When a (1 1 0)-oriented surface of cubic BAs (d$_{slab}$ = 15.3 Å) is calculated with PBE, the computed VBM–CBM gap is 0.31 eV. Measurements on BAs (cubic, F-43m) find a band gap of 2.1 eV (single crystal, (110) face, approximate, interior of cleaved surface, p-type, possible tip-induced band bending, scanning tunnelling spectroscopy).

We ran PBE+D3(BJ) on the (001) surface of BaSeS3 (P21/m) (20.4 Å film) and found that its IP is 4.64 eV.

We ran MACE-MPA-0+D3(BJ) (machine-learned potential) on a (10$\bar{1}$0)-oriented surface of InGaO$_3$ II (d$_{slab}$ = 8.6 Å) and found that its specific surface energy is 1.14 J m⁻².

We ran rVV10 on a sheet of MoSeTe (R3m) (2 layers) (remark: doubtful) and found that its conduction band minimum below the vacuum level is 4.87 eV.

When a B-for-Ge substitution in Ge$_3$N$_4$ (I$\bar{4}$3d) (1/12 substitution) is calculated with r2SCAN, the computed largest eigenvalue gap in the neighborhood of the Fermi level is 2.358 eV and the computed occupied-unoccupied gap is 0.000 eV.

When Sn$_3$Si$_5$ (P$\bar{4}$3m) is calculated with PBEsol, the ΔH$_f$ is 0.14 eV per atom.

We ran LDA on the (010) surface of Zr2NbCN2 (Imm2) (9.0 Å film) and found that its computed VBM–CBM gap is 0.00 eV.

We ran PBEsol on Ga$_5$PAs$_4$ (R3m) and found that its volume per atom is 22.2 Å³/atom.

When a (11$\bar{2}$0)-oriented surface of BaSi$_2$ (P6/mmm) (d$_{slab}$ = 10.3 Å) is calculated with PBEsol, the computed VBM–CBM gap is 0.00 eV. Experimentally, bulk BaSi2 (orthorhombic) has a band gap of 1.3 eV (polycrystal, resistivity vs temperature).

We ran LDA on a neutral Si vacancy (site 2 of 2) in AlSi$_2$TaO$_8$ (I$\bar{4}$m2) (24 atoms per supercell) and found that its average outward displacement of the defect's nearest neighbors is -0.291 angstrom and its greatest distance moved by any host atom is 1.304 angstrom.

When a (0001)-oriented surface of C40 TaGe$_2$ (d$_{slab}$ = 9.0 Å) is calculated with PBE (remark: doubtful: it includes the strain energy of another functional's geometry), the specific surface energy is 1.73 J m⁻².

We ran PBEsol on a Cd-for-Ga substitution in Ga$_2$AlN$_3$ (Immm) (1/10 substitution) and found that its energy of substitution is 3.35 eV.